Sn at the (10-11)[1-210] symmetric tilt grain boundary in hcp Ru, 1.52 solute atoms/nm² / r²SCAN (remark: this method missed its lab check) / most negative segregation energy among the sites, from the most stable site in bulk Ru (negative = attractive): -0.23 eV